DFT results

* interstitial N at the coincidence interface of Si-terminated CoSi2(111) with N-terminated wurtzite AlN(000-1), preferred site, area per solute 1.10 nm², surface cell ratio 9:13, relative rotation 13.9°, residual AlN strain 0.7% / 0.7%: r2SCAN (remark: an idealized interface, with no sites tried inside the AlN) Bader charge of the N solute -2.29 e